Calculated properties

Within mBEEF, BaSr2Pb2Nb4O15 in P3m1 (remark: doubtful: it includes the strain energy of another functional's geometry) is found to have an E_mix (ref. Ba3Pb2Nb4O15 and Sr3Pb2Nb4O15, both P3m1) of -4.313 meV/atom. Within r2SCANh, Ba2SrPb2Nb4O15 in P3m1 (remark: doubtful: it includes the strain energy of another functional's geometry) is found to have an E_mix (ref. Ba3Pb2Nb4O15 and Sr3Pb2Nb4O15, both P3m1) of -1.570 meV/atom.